Compound, Case, Method, Remark, "Theoretical Nb d in-gap level position (majority spin, mean) relative to the valence band maximum [eV]", "Theoretical majority-spin in-gap Nb d level, bottom relative to E_VBM [eV]", Theoretical highest energy of the majority-spin Nb d-like gap state above the top of the valence band [eV], Fractional occupation of the majority-spin Nb d level within the gap [%], Nb site-projected fraction of the majority-channel Nb d-like gap level [%]
β polymorph of Ga₂O₃ (C2/m) with 6.3×10²⁰ niobium atoms per cm³ in place of 1.67% of its gallium atoms, "periodic array of neutral dopants, site beside 6 O, at the undoped r2SCAN lattice, site symmetry m, no spin-orbit coupling", r2SCAN, "not checked against measurements; dopant states pin the Fermi level, so the carrier count is an estimate", 2.74, 2.73, 2.74, 100, 79
"MgZnO₂:Nb (space group Pmc2₁) with Nb substituting 6.25% of Mg, [Nb_Mg] = 1.3×10²¹ cm⁻³", "ordered alloy, periodic array of neutral dopants, at the undoped r2SCAN lattice, no spin-orbit coupling", HSE06 on r²SCAN geometries, not checked against measurements, 3.34, 3.32, 3.35, 100, 80